formula, space group, case, theory, remark, result
alpha-germanium, -, "vanadium interstitial defect, at the measured lattice, charge +2, spin 3/2, about Td symmetry, nucleus: Ge with 4 Ge at 2.44 Å, 5.02 Å from the atom with the most spin, mean of 4 alike", DFT-HSE06, -, ∫(ρ↑ − ρ↓) dV over the atom's Voronoi cell 0.012 electrons; integrated s spin density inside the atomic PAW sphere 0.003 electrons; p-orbital spin population in the atom's PAW sphere 0.005 electrons
acid dissociation [Ca(C6H4O2)(H2O)6] ⇌ [Ca(C6H4O2)(OH)(H2O)5]⁻ + H⁺ in water, -, "ligand, in any protonation state: catecholate", r2SCAN-D4/SMD//B3LYP-D4 with no outer waters and a literature proton hydration energy, the same calculation in ωB97M-V/SMD missed its lab check; the method's mean absolute error on like measurements is 4.0 log units, "dissociation constant (pKa, 25 °C) 16.2"
NbN, P-6m2, "Pd on Nb's site, rich limits set by the pure elements or spontaneous vacancies, ignoring other compounds", PBEsol on r2SCAN geometries, not checked against measurements, "Pd impurity formation energy in the Nb-rich limit, referenced to bulk Pd 3.85 eV; Pd impurity formation energy in the N-rich limit, referenced to bulk Pd 1.19 eV"
α-cristobalite SiO2(101) with 4.9 single silanols per nm², -, "reaction O-InMe2* + N2O → O-InMe(OMe)* + N2 (oxidant's insertion; following O-H* + InMe3 → O-InMe2* + CH4; the grafted In is bonded to one O and one OH of the surface), 1.63 nm² cell", r2SCAN+rVV10, not checked against measurements, activation energy E_a measured from the adsorbed state 2.02 eV; ΔE_TS (vs. separated reactants) 1.73 eV; reverse barrier from the adsorbed products 4.51 eV; effective barrier with desorption included (largest climb from any state to a later one along the reaction path) 2.02 eV